DFT results

amorphous-phase In$_2$O$_3$, In atom (bonded to 5 O at 2.12 to 2.20 Å), non-defective cell, melt-quench realization 7 by r2SCAN with semicore states (remark: such values missed their lab check, which had only other elements; a learned potential made the glass) -> ¹¹⁵In quadrupole coupling C_Q (eQV_zz/h) 332 MHz